Zn₂Cd₃Se₂Te₃ [R3m, no. 160], applied [11̄00]–[0001] shear of +6.75% | MACE-MPA-0+D3(BJ) (machine-learned potential) | E(ε) − E(0) 4.779 meV/atom | shear stress σ_s 0.736 GPa
Au₅Mn [Pmmn, no. 59] | DFT (PBEsol) | cell volume per atom 16.6 A^3/atom
Zn₂Cd₃Te₄Se [Cm, no. 8] | DFT (PBEsol) | cell volume per atom 30.2 A^3/atom
C₄H₆AuF₆N₂P [Pa3̄, no. 205], ε_[110] = +2%, uniaxial | r2SCAN+D3(BJ) | applied uniaxial stress (σ > 0 for tension) 0.249 GPa